Computed values

We ran r²SCAN+rVV10 on K2TlSbCl6 in R3 and found that its hole mass (in the ab plane) is 0.57 m_e and its hole mass (along c) is 0.71 m_e.
When orthorhombic-I ZrO2 is calculated with r2SCAN, the hole mass (along a) is 1.7 m_e, the hole mass (along b) is 2.5 m_e and the hole mass (along c) is 15 m_e.
When monoclinic C2 Cs1 Eu1 O6 in #15 is calculated with r2SCAN, the hole mass (at 9° from a) is 2.6 m_e, the hole mass (along b) is 6.9 m_e and the hole mass (at 9° from the normal to the ab plane) is 7.8 m_e.
We ran r²SCAN+U on triclinic Ca2 Mn1 O6 Sb1 in #2 and found that its hole mass (at 3° from [110]) is 2.7 m_e.
We ran r2SCAN on orthorhombic Pt1 S3 Sr1 in #62 and found that its hole mass (along b) is 0.74 m_e, its hole mass (along a) is 1.1 m_e and its hole mass (along c) is 2.4 m_e.
We ran r2SCAN on monoclinic F4 K1 Li1 Pb1 in #11 and found that its hole mass (along b) is 5.0 m_e, its hole mass (at 5° from the normal to the bc plane) is 9.0 m_e and its hole mass (at 5° from c) is 33 m_e.
When monoclinic Ca4 Cr1 Fe3 O10 in #14 is calculated with r²SCAN+U, the hole mass (along b) is 2.4 m_e and the hole mass (along a) is 2.5 m_e.
When trigonal Cl9 Cs3 Sn2 Sr1 in #164 is calculated with r²SCAN+rVV10, the hole mass (in the ab plane) is 0.50 m_e and the hole mass (along c) is 0.56 m_e.
We ran r²SCAN+U on triclinic F6 Fe1 Nb1 in #2 and found that its hole mass (at 21° from the normal to the bc plane) is 3.7 m_e, its hole mass (at 20° from c) is 14 m_e and its hole mass (at 8° from b) is 19 m_e.
We ran r2SCAN on tetragonal Cl1 K2 N3 in #127 and found that its hole mass (in the ab plane) is 1.2 m_e.
We ran r²SCAN+rVV10 on orthorhombic Pb1 S1 in #63 and found that its hole mass (along a) is 0.18 m_e, its hole mass (along c) is 0.18 m_e and its hole mass (along b) is 1.9 m_e. Experimentally, Pb1 S1 (Fm-3m) has a hole mass of 0.1 m_e (approximate).
We ran r²SCAN+rVV10 on monoclinic Ce1 S4 Tl4 in #12 and found that its hole mass (along b) is 0.64 m_e, its hole mass (at 2° from a) is 1.2 m_e and its hole mass (at 2° from the normal to the ab plane) is 8.7 m_e.
When NaCrW2O8 in P2/c is calculated with r²SCAN+U, the hole mass (along c) is 5.9 m_e.
We ran r²SCAN+U on MoSi2O6 in C2/c and found that its hole mass (at 20° from a) is 3.3 m_e, its hole mass (along b) is 5.4 m_e and its hole mass (at 20° from the normal to the ab plane) is 6.8 m_e.
We ran r²SCAN+rVV10 on C15H12AuNO2 in P-1 and found that its hole mass (at 3° from b) is 6.1 m_e.
We ran r2SCAN on monoclinic Ce1 Li2 Sc1 Se4 in #10 and found that its hole mass (along b) is 13 m_e.
When orthorhombic Mg1 Mo1 O4 in #63 is calculated with r2SCAN, the hole mass (along a) is 0.75 m_e, the hole mass (along c) is 2.2 m_e and the hole mass (along b) is 3.7 m_e.
When monoclinic As4 Ca2 Ce1 Zr1 in #10 is calculated with r2SCAN, the hole mass (along b) is 0.43 m_e, the hole mass (at 4° from a) is 0.68 m_e and the hole mass (at 4° from the normal to the ab plane) is 1.0 m_e.
When Sr6PN2I3 in C2/m is calculated with r²SCAN+rVV10, the hole mass (at 6° from a) is 6.5 m_e, the hole mass (along b) is 6.8 m_e and the hole mass (at 6° from the normal to the ab plane) is 44 m_e.
We ran r²SCAN+rVV10 on TlInGeCl6 in P312 and found that its hole mass (in the ab plane) is 2.8 m_e and its hole mass (along c) is 2.1 m_e.
We ran r2SCAN on trigonal Cd2 H8 K1 Rb3 in #164 and found that its hole mass (in the ab plane) is 4.8 m_e and its hole mass (along c) is 0.95 m_e.
When rhombohedral Ba3 O6 Se1 in #148 is calculated with r2SCAN, the hole mass (in the ab plane) is 7.4 m_e and the hole mass (along c) is 5.3 m_e.
When SrB2Se6 in Cmc21 is calculated with r²SCAN+rVV10, the hole mass (along c) is 0.83 m_e, the hole mass (along b) is 3.4 m_e and the hole mass (along a) is 6.5 m_e.
When Rb3Nd2AcS6 in C2/m is calculated with r²SCAN+rVV10, the hole mass (along b) is 0.97 m_e, the hole mass (along a) is 0.97 m_e and the hole mass (normal to the ab plane) is 4.0 m_e.
When orthorhombic K2 Mn1 S2 in #72 is calculated with r²SCAN+rVV10, the hole mass (along c) is 3.3 m_e, the hole mass (along a) is 9.9 m_e and the hole mass (along b) is 11 m_e.
When orthorhombic YF3 in #62 is calculated with r2SCAN, the hole mass (along b) is 5.3 m_e, the hole mass (along c) is 11 m_e and the hole mass (along a) is 30 m_e.
When rhombohedral Ca1 Fe2 O6 Sn1 in #146 is calculated with r²SCAN+U, the hole mass (in the ab plane) is 6.0 m_e and the hole mass (along c) is 6.8 m_e.
When monoclinic Mn1 Nb3 O6 in #12 is calculated with r²SCAN+U, the hole mass (at 3° from a) is 1.4 m_e, the hole mass (along b) is 4.1 m_e and the hole mass (at 3° from the normal to the ab plane) is 9.7 m_e.
We ran r²SCAN+rVV10 on CsKZrCl6 in P-31c and found that its hole mass (in the ab plane) is 23 m_e and its hole mass (along c) is 17 m_e.
When triclinic C14H40N6O16 in #2 is calculated with r²SCAN+rVV10, the hole mass (at 14° from [110]) is 14 m_e.
We ran r²SCAN+rVV10 on C16H8Ag2F6N2O4 in C2/c and found that its hole mass (along b) is 1.8 m_e and its hole mass (at 6° from the normal to the bc plane) is 36 m_e.
We ran r²SCAN+rVV10 on Pb2HgO2Cl2 in C2/m and found that its hole mass (at 15° from c) is 0.91 m_e, its hole mass (along b) is 1.0 m_e and its hole mass (at 15° from the normal to the bc plane) is 1.3 m_e.